Calculated properties

We ran LDA on monoclinic Li2GaScO4 (C2/m, monoclinic) and found that its calculated bandgap energy is 3.75 eV.
We ran MACE-MPA-0+D3(BJ) (machine-learned potential) on monoclinic Cu2ScAlO4 (C2/m, monoclinic) and found that its volume is 11.4 A^3/atom.
We ran CHGNet 0.3.0 (machine-learned potential) on trigonal YbReMnSb2 (P3m1, trigonal) (under 2 GPa) (remark: doubtful: it relaxed to a cell whose proportions differ from the given one's by over 8%) and found that its volume is 22.2 A^3/atom.
When tetragonal NiGa2Te4 (P-42m, tetragonal) is calculated with PET-OMat-S (machine-learned potential), the formation energy is -0.22 eV/atom.